DFT results

Formula	Case	Theory	Remark	Initial-state O 1s binding energy relative to the average for oxygen in the defect-free film [eV]	O 1s BE shift (initial state only, same atom, defective minus pristine) [eV]
amorphous Ga2O3	O atom (bonded to 3 Ga; 2.02 Å from the defect) at an O vacancy holding one H (charge +1; as H on metal; the missing O was bonded to 3 Ga; nearest metals Ga at 1.7 Å, Ga at 1.9 Å, Ga at 2.1 Å, Ga at 3.3 Å and Ga at 3.4 Å)	r2SCAN	not checked against measurements; a learned potential made the glass; without the cell's charged background, about 0.2 eV higher per unit of positive charge; with the core hole its sign may differ	0.15	0.25
reduced-density amorphous InGaZnO4 (ρ = 5.53 g cm⁻³)	O atom (bonded to 1 In, 1 Ga and 1 Zn; 3.38 Å from the defect) at interstitial H (charge +1; as a hydroxyl; nearest metals Ga at 2.3 Å, Zn at 2.6 Å, Zn at 2.7 Å, Ga at 2.9 Å and In at 3.1 Å)	r2SCAN	not checked against measurements; a learned potential made the glass; without the cell's charged background, about 0.2 eV higher per unit of positive charge; with the core hole its sign may differ	0.43	0.27
amorphous In2O3	O atom (bonded to 3 In; 3.40 Å from the defect) at an O vacancy holding one H (charge -1; as H on metal; the missing O was bonded to 3 In; nearest metals In at 1.4 Å, In at 1.9 Å, In at 2.3 Å, In at 3.1 Å and In at 3.8 Å)	r2SCAN	not checked against measurements; a learned potential made the glass; metals trap two of the electrons, and in HSE06 such forms are almost never as stable as charge +1; without the cell's charged background, about 0.2 eV higher per unit of positive charge; with the core hole its sign may differ	-0.19	-0.09
amorphous phase of In-Ga-Zn-O with 1:3:2 cation stoichiometry	O atom (bonded to 2 Ga and 1 Zn; 2.47 Å from the defect) at an O vacancy (charge +2; the missing O was bonded to 1 In and 3 Ga; nearest metals Ga at 2.2 Å, In at 2.3 Å, Ga at 2.5 Å, Ga at 2.6 Å and Ga at 3.0 Å)	r2SCAN	not checked against measurements; a learned potential made the glass; without the cell's charged background, about 0.2 eV higher per unit of positive charge; with the core hole its sign may differ	0.11	0.23
amorphous In-Ga-Zn oxide (In:Ga:Zn = 10:1:1)	O atom (bonded to 2 In and 1 Ga; 2.96 Å from the defect) at interstitial H (charge +1; as a hydroxyl; nearest metals In at 2.6 Å, In at 2.6 Å, Ga at 2.7 Å, In at 3.1 Å and Zn at 3.2 Å)	r2SCAN	not checked against measurements; a learned potential made the glass; without the cell's charged background, about 0.2 eV higher per unit of positive charge; with the core hole its sign may differ	0.10	0.05
amorphous Ga-Zn-O with Ga:Zn = 1:2	O atom (bonded to 1 Ga and 2 Zn; 3.14 Å from the defect) at interstitial H (charge +1; as a hydroxyl; nearest metals Ga at 2.4 Å, Zn at 2.5 Å, Zn at 2.5 Å, Zn at 2.6 Å and Zn at 2.8 Å)	r2SCAN	not checked against measurements; a learned potential made the glass; includes a lasting rearrangement of the glass; without the cell's charged background, about 0.2 eV higher per unit of positive charge; with the core hole its sign may differ	0.05	0.12
amorphous In-Ga-Zn oxide (In:Ga:Zn = 1:1:4)	O atom (bonded to 1 In, 1 Ga and 2 Zn; 3.32 Å from the defect) at interstitial H (charge -1; as a hydroxyl; nearest metals Ga at 2.5 Å, Zn at 2.7 Å, In at 2.8 Å, Ga at 3.4 Å and Zn at 3.6 Å)	r2SCAN	not checked against measurements; a learned potential made the glass; metals trap two of the electrons, and in HSE06 such forms are almost never as stable as charge +1; includes a lasting rearrangement of the glass; without the cell's charged background, about 0.2 eV higher per unit of positive charge; with the core hole its sign may differ	0.91	0.17
amorphous In-Zn oxide (In:Zn = 1:3)	O atom (bonded to 3 In and 1 Zn; 3.59 Å from the defect) at an O vacancy holding one H (charge -1; as H on metal; the missing O was bonded to 1 In and 3 Zn; nearest metals Zn at 2.0 Å, Zn at 2.1 Å, Zn at 2.4 Å, In at 2.5 Å and Zn at 3.1 Å)	r2SCAN	not checked against measurements; a learned potential made the glass; it may ionize in a larger cell; metals trap two of the electrons, and in HSE06 such forms are almost never as stable as charge +1; includes a lasting rearrangement of the glass; without the cell's charged background, about 0.2 eV higher per unit of positive charge; with the core hole its sign may differ	0.39	0.09